AuInCl4 in C2/m (at 1 GPa) was studied in PBE+D3(BJ), where its theoretical E_g^dir equals 1.035 eV.
Within r2SCAN meta-GGA, trigonal HfSSe in P3m1, #156 (-1% uniaxial strain along [11-20]) is found to have a theoretical E_g^dir of 1.798 eV.
Within HSE06@PBE, a two-dimensional crystal of GeSb₂S₂Te₂ (-1.6% biaxial strain in its plane) is found to have a theoretical E_g^dir of 1.496 eV.
triclinic ordered Sn₀.₇₅Ge₀.₇₅Si₁.₅N₄ in P1, #1 (-1.5% biaxial strain in the (010) plane) was studied in revTPSS, where its theoretical E_g^dir equals 2.849 eV.
rhombohedral SbAlSe₂Te in R3m, #160 (on the lattice of SbScSe2Te) was studied in LDA (VWN), where its theoretical E_g^dir equals 0.552 eV.
Zr2As3PS12 in Pm was studied in PBE0@PBE, where its theoretical E_g^dir equals 2.682 eV.
Within mBJ, monoclinic ordered SnGe₀.₅Si₁.₅N₄ in Pm, #6 (-1.2% uniaxial strain along [001]) is found to have a theoretical E_g^dir of 2.812 eV.
Within HSE06 hybrid DFT, Ba2ZrTiO6 in Fm-3m (started as Fm-3m) is found to have a theoretical E_g^dir of 3.857 eV.